Simulation summary

Compound, Symmetry, Method, a [Å]
MnFeAuAl, F-43m, DFT (PBEsol), 5.993